First-principles data

* Pt4 Sb1 Sn3 Sr2 (space group P-4m2, tetragonal): r2SCAN volume-normalised absorption cross-section of a small spherical particle in water over 400–700 nm 30 μm²/μm³, volume-normalised absorption cross-section of a small spherical particle in water over 700–1350 nm 5.0 μm²/μm³
* Ag5 Pt3 (space group C2/m, monoclinic): r2SCAN minimum Pt–Pt interatomic distance 2.76 angstrom, minimum Ag–Ag interatomic distance 2.80 angstrom
* Cl6 Tl3 Y1 (space group C2, monoclinic): r2SCAN+rVV10 calculated direct gap E_g^dir 4.05 eV, calculated energy gap including spin-orbit interaction 3.76 eV
* Ba1 In9 Mg3 (space group C2/m, monoclinic): r2SCAN unscreened free-carrier plasma energy ħω_p 5.68 eV, lowest bare plasma energy over all polarisations 5.25 eV, energy of the lowest plasmon mode 10.85 eV, Q_LSP (−ε′/ε″) at 633 nm 0.94, percentage of solar radiation absorbed by an opaque slab 20 %, VLT (10 nm film) 14 %